{"compound": "tungsten mononitride (WN)", "space_group": "Pm3̄m, no. 221", "system": "Os_{N}, chemical-potential range limited by precipitation of the pure elements or by vacancies forming spontaneously, without other compounds as competing phases", "method": "r2SCAN", "remark": "not checked against measurements", "Os impurity formation energy in the W-rich limit, referenced to bulk Os [eV]": 2.42, "Os impurity formation energy in the N-rich limit, referenced to bulk Os [eV]": 3.38}
{"compound": "bare ZnO(101̄0) in the wurtzite structure", "system": "ordered monolayer of the thiol C11H22S (R-SH → RS* + H*, R = undec-10-enyl, H* on a surface anion), molecular coverage 4.47 nm⁻², 3 per periodic cell", "method": "rev-vdW-DF2", "remark": "this kind of calculation missed its lab check; such tilts were far too large", "tail tilt ⟨θ⟩ from the surface normal [°]": 35.3}
{"compound": "polar orthorhombic (Pca21) HfO2 with uncompensated vacancies on 3.12% of the O sites", "system": "clamped to the polar phase's (111) plane at +2% biaxial strain, in its own lowest orientation, Hf32O62 cell", "method": "r2SCAN+rVV10", "effective coordination of Hf atoms": 6.5, "d_mean(Hf), bond length [Å]": 2.138, "effective coordination of O atoms": 3.4, "d_mean(O), bond length [Å]": 2.138}
{"compound": "gallium(III) nitride (GaN)", "system": "B_{Ga}-Sc_{Ga} complex, charge +1, spin 1/2, about Cs symmetry, nucleus: Ga with 4 N at 1.92 to 1.94 Å, 1.94 Å from the atom with the most spin, mean of 2 alike", "method": "DD-PBE0 on HSE06 geometries", "⁶⁹Ga quadrupole coupling constant [MHz]": 12.7, "integrated spin magnetization in the atom's Voronoi volume [electrons]": -0.004}
{"compound": "m-zirconium oxide", "system": "Y_{Zr}-Fᵢ complex, charge -2, atom: F with 2 Zr at 2.22 to 2.28 Å, 7 O at 2.35 to 2.78 Å and 1 Y at 2.43 Å, part of the defect", "method": "r2SCAN ΔSCF", "remark": "such values missed their lab check, which had only other elements", "F 1s core-level binding energy shift relative to substitutional F on the O site in charge state +1 [eV]": -2.01, "initial-state term of ΔEB(F 1s) (reference: F on the O site, defect charge +1) [eV]": -1.89, "final-state screening term in ΔEB(F 1s) relative to F_O(q = +1) [eV]": -0.12}
{"compound": "bixbyite indium sesquioxide", "system": "Ir_{In}, charge +2, spin 1, on the In site with 6 O at a mean 2.18 Å, about Ci symmetry, nucleus: In with 6 O at 2.12 to 2.28 Å, 3.37 Å from the atom with the most spin, mean of 2 alike", "method": "DD-PBE0 on HSE06 geometries", "¹¹⁵In nuclear quadrupole coupling constant [MHz]": 160, "integrated spin magnetization in the atom's Voronoi volume [electrons]": -0.001}
{"compound": "aqueous [Fe(C2H8N2)2(H2O)2]²⁺", "system": "octahedral, quintet, ligand bound by 4 amine N; ligand, in any protonation state: ethylenediamine", "method": "B3LYP-D4/C-PCM with no outer waters", "minimum Fe–N_amine distance [Å]": 2.189, "longest Fe–amine N bond length [Å]": 2.229, "shortest Fe–OH2 bond length [Å]": 2.210, "longest Fe–water bond distance [Å]": 2.221}
{"compound": "bare CoSi2(111), ending in a Si-Co-Si trilayer", "system": "surface Co atom (bonded to 7 Si, and to Cl of the adsorbate; 0.5 Å below the adsorbate-free surface's top heavy atom; one of 2 alike) beside intact adsorbed SnCl4, coverage 0.91 per nm²", "method": "r2SCAN+rVV10", "remark": "partly dissociated, with a bond stretched by over 18%; at best metastable, as a reacted form is lower", "shortest Co–Si bond length [Å]": 2.26, "largest bond length d(Co–Si) [Å]": 2.37, "length of the Co-Cl bond to the adsorbed species [Å]": 2.47}
{"compound": "cyclo[CH₂CH₂CH₂CHCH]* → cyclo[CH₂CH₂CHCHCH]* + H* on Ir(100)", "method": "rev-vdW-DF2", "remark": "this method missed its lab check", "reaction barrier measured from the adsorbed reactant [eV]": 0.38, "transition-state energy relative to the gas-phase reactant [eV]": -1.47}
{"compound": "reaction Ni(CH₂CHCH₂)₂* → Ni(CH₂CHCH₂)(CH₂CHCH)* + H* on Si-terminated NiSi₂(111) precovered with 2.6 N(CH₃)₂ per nm²", "system": "in-plane cell area 1.15 nm²", "method": "RPBE//rev-vdW-DF2", "transition-state energy relative to the gas-phase reactant [eV]": 1.47, "transition-state destabilisation relative to the clean surface, both energies referenced to the gas (positive = less stable) [eV]": 1.58}
{"compound": "bulk crystalline ScF₃", "space_group": "Pm-3m", "system": "etch reaction ScF3(s) + THF(g) → ScF3(THF)(g)", "method": "HSE06-D3(BJ)//r2SCAN+rVV10", "remark": "only r2SCAN+rVV10 has a lab check's verdict", "total reaction energy per atom removed [eV]": 2.23}
{"compound": "aluminium nitride (AlN)", "system": "Cr_{Al}, spin state with total moment 4 μB for defect charge -1 and 5 μB for defect charge -2", "method": "HSE06", "transition level ε(-/2-) measured from the VBM [eV]": 5.08, "transition level ε(-/2-) measured down from the CBM [eV]": 0.52}